Calculated properties

isolated neutral Cl–Ag atom pair, best candidate found for the electronic ground state / scalar-relativistic r2SCAN / HOMO energy at 2 Å -6.62 eV
isolated neutral B–V atom pair, best candidate found for the electronic ground state / scalar-relativistic r2SCAN / HOMO energy at 0.35 Å -4.75 eV / HOMO energy at 0.4 Å -3.61 eV / HOMO energy at 0.45 Å -2.67 eV / HOMO energy at 0.5 Å -2.04 eV / HOMO energy at 0.6 Å -1.53 eV / HOMO energy at 0.7 Å -1.55 eV